Simulation summary

Crystal, Symmetry, Case, Theory, Surface energy [J/m2]
zinc gold fluoride ZnAu2F8, P21/c, "(0 1 1) face, F-terminated, with F, Au, F and F beneath", r2SCAN, 0.3